DFT results

Formula & Space group & Method & Volume [Å³/atom] \\
\hline
monoclinic PbGeSi$_{4}$ & Cm, monoclinic & r2SCAN & 23.2 \\